Computed values

DFT (PBEsol) predicts that Li3Cu2 (space group Fmmm, #69) has a D(E) averaged from about 0.4 eV below to about 0.4 eV above EF of 0.360 states/eV per atom and a maximum zone-centre phonon frequency ω_max of the modelled cell of 446.5 1/cm.
PET-MAD-S 1.6 (machine-learned potential) predicts that AlGa2B6 (space group R-3m, #166) has a bulk modulus B of 162 GPa.